Calculated properties

Formula; Case; Functional; Remark; Isotropic hyperfine parameter a(⁶⁹Ga) [MHz]; Axial hyperfine coupling constant b of ⁶⁹Ga (with A∥ = a + 2b) [MHz]
GaN; complex of Ga-site Be and F in an interstitial position (Be_{Ga}–Fᵢ), charge -1, spin 1/2, about Cs symmetry, nucleus: Ga with 4 N at 1.92 to 1.96 Å, 1.92 Å from the atom with the most spin, mean of 2 alike; r2SCAN on HSE06 geometries; "the isotropic part lacks core polarization; in a test radical the isotropic part was over 25% off the all-electron value"; -49.8; 1.03